At the DFT (r2SCAN) level, Ti3MoN2 [Imma] (lattice fixed to that of HfTi3N2) shows an average DOS within approximately ±0.4 eV of the Fermi level of 0.669 states/eV per atom.